Computed values

Al_Si in SiTe (silicon monotelluride) [No. 166] (1 in 14) was studied in r2SCAN meta-GGA (remark: doubtful: it includes the strain energy of another functional's geometry), where its substitution energy E_sub equals -0.82 eV.
Co_Ni in Mn2Rh9Ni [No. 123] (1 in 4) was studied in r2SCAN meta-GGA (remark: doubtful), where its substitution energy E_sub equals 0.43 eV.